Simulation summary

Compound; Symmetry; Method; Atomic volume [Å3/atom]
orthorhombic YMgSn; Pnma, no. 62; r²SCAN; 25
monoclinic Nb2Co3B2; C2/m, no. 12; r²SCAN; 11
triclinic AlW3O8; P-1, no. 2; r2SCAN+U; 11
triclinic Co3Ta4Se12; P-1, no. 2; r2SCAN+rVV10; 21
orthorhombic BaIrOsO6; Imma, no. 74; r²SCAN; 14
CsCoHP3O10; C2; r2SCAN+U; 15
Sr2CdBiAs; Cmc21; r2SCAN+rVV10; 31
monoclinic Cs2ThS3; C2/m, no. 12; r2SCAN+rVV10; 34